First-principles data

formula & symmetry & method & electronic DOS in a window of about ±0.2 eV centered on the Fermi energy [states/eV per atom] & average v$_{F}$ [10⁵ m/s] \\
\hline
rhombohedral TaSe$_{2}$ & R$\bar{3}$m, #166 & PBE+D3(BJ) & 0.522 & 5.310 \\